Computed values

We ran DFT (r2SCAN) on wurtzite GaN doped with 8.33% In on the cation sites ((0001) film, in-plane biaxial strain -2%, a single quasi-random Ga44In4N48 configuration) (remark: the same calculation in r2SCAN+rVV10 missed its lab check) and found that its optical dielectric constant normal to the c-axis is 5.38 and its ε_zz^∞ (z ∥ c) is 5.72. When Be/Sn co-substituted wurtzite GaN with cation-site fractions of 25% Be and 25% Sn (fully relaxed, single Ga24Be12Sn12N48 SQS) is calculated with hybrid DFT (HSE06) (remark: the same calculation in r2SCAN+rVV10 missed its lab check), the optical dielectric constant normal to the c-axis is 5.46 and the ε_zz^∞ (z ∥ c) is 5.61. We ran hybrid DFT (HSE06) on wurtzite Al0.83Sc0.17N doped with 16.7% La on the cation sites (fully relaxed, single Al32Sc8La8N48 SQS) (remark: the same calculation in r2SCAN+rVV10 missed its lab check) and found that its optical dielectric constant normal to the c-axis is 5.21 and its ε_zz^∞ (z ∥ c) is 5.28. We ran DFT (PBEsol) on wurtzite ZnO doped with 41.7% Ca on the cation sites (fully relaxed, single Zn28Ca20O48 SQS) (remark: the same calculation in r2SCAN+rVV10 missed its lab check) and found that its optical dielectric constant normal to the c-axis is 4.11 and its ε_zz^∞ (z ∥ c) is 4.11. When wurtzite AlN doped with 4.17% B on the cation sites ((0001) film, in-plane biaxial strain -1%, a single quasi-random Al46B2N48 configuration) is calculated with DFT (r2SCAN) (remark: the same calculation in r2SCAN+rVV10 missed its lab check), the optical dielectric constant normal to the c-axis is 4.19 and the ε_zz^∞ (z ∥ c) is 4.40. We ran DFT (LDA) on wurtzite AlN doped with 16.7% Sc on the cation sites ((0001) film, in-plane biaxial strain -3%, a single quasi-random Al40Sc8N48 configuration) (remark: the same calculation in r2SCAN+rVV10 missed its lab check) and found that its optical dielectric constant normal to the c-axis is 4.90 and its ε_zz^∞ (z ∥ c) is 5.15. When wurtzite AlN doped with 25% Dy on the cation sites (fully relaxed, single Al36Dy12N48 SQS) is calculated with r2SCAN+rVV10 (remark: this method missed its lab check), the optical dielectric constant normal to the c-axis is 5.04 and the ε_zz^∞ (z ∥ c) is 5.13. When wurtzite GaN doped with 16.7% B on the cation sites ((0001) film, in-plane biaxial strain 0%, a single quasi-random Ga40B8N48 configuration) is calculated with DFT (PBEsol) (remark: the same calculation in r2SCAN+rVV10 missed its lab check), the optical dielectric constant normal to the c-axis is 5.77 and the ε_zz^∞ (z ∥ c) is 6.06. When Ca/Hf co-substituted wurtzite GaN with cation-site fractions of 12.5% Ca and 12.5% Hf (fully relaxed, single Ga36Ca6Hf6N48 SQS) is calculated with hybrid DFT (HSE06) (remark: the same calculation in r2SCAN+rVV10 missed its lab check), the optical dielectric constant normal to the c-axis is 5.32 and the ε_zz^∞ (z ∥ c) is 5.47. When wurtzite ZnO with Na on 4.17% of the cation sites and Al on 4.17% of the cation sites (stress-free, one quasi-random Zn44Na2Al2O48 cell) is calculated with DFT (LDA) (remark: the same calculation in r2SCAN+rVV10 missed its lab check), the optical dielectric constant normal to the c-axis is 4.74 and the ε_zz^∞ (z ∥ c) is 4.80. When wurtzite AlN doped with 8.33% Sc on the cation sites (fully relaxed, single Al44Sc4N48 SQS) is calculated with DFT (PBEsol) (remark: the same calculation in r2SCAN+rVV10 missed its lab check), the optical dielectric constant normal to the c-axis is 4.76 and the ε_zz^∞ (z ∥ c) is 5.01. When Ca/Ge co-substituted wurtzite AlN with cation-site fractions of 8.33% Ca and 8.33% Ge (fully relaxed, single Al40Ca4Ge4N48 SQS) is calculated with DFT (r2SCAN) (remark: the same calculation in r2SCAN+rVV10 missed its lab check), the optical dielectric constant normal to the c-axis is 4.44 and the ε_zz^∞ (z ∥ c) is 4.61. We ran DFT (r2SCAN) on wurtzite AlN doped with 8.33% Lu on the cation sites ((0001) film, in-plane biaxial strain -3%, a single quasi-random Al44Lu4N48 configuration) (remark: the same calculation in r2SCAN+rVV10 missed its lab check) and found that its optical dielectric constant normal to the c-axis is 4.36 and its ε_zz^∞ (z ∥ c) is 4.60. We ran DFT (r2SCAN) on Be-substituted wurtzite Al0.75Sc0.25N, 18.8% on cation sites, with 6.25% of N sites vacant to compensate (fully relaxed, single Al27Sc12Be9N45 SQS) (remark: the same calculation in r2SCAN+rVV10 missed its lab check) and found that its optical dielectric constant normal to the c-axis is 4.77 and its ε_zz^∞ (z ∥ c) is 5.01. When wurtzite GaN with Ca on 8.33% of the cation sites and Zr on 8.33% of the cation sites ((0001) film at 0% biaxial strain, one quasi-random Ga40Ca4Zr4N48 cell) is calculated with DFT (LDA) (remark: the same calculation in r2SCAN+rVV10 missed its lab check), the optical dielectric constant normal to the c-axis is 6.11 and the ε_zz^∞ (z ∥ c) is 6.30. We ran DFT (PBEsol) on wurtzite Al0.75Sc0.25N with La on 16.7% of the cation sites ((0001) film at +1% biaxial strain, one quasi-random Al28Sc12La8N48 cell) (remark: the same calculation in r2SCAN+rVV10 missed its lab check) and found that its optical dielectric constant normal to the c-axis is 6.25 and its ε_zz^∞ (z ∥ c) is 6.41.